Hf2MoO7 (space group P2_1/m, no. 11) / r²SCAN+rVV10 / V/N: 15.3 Å³ per atom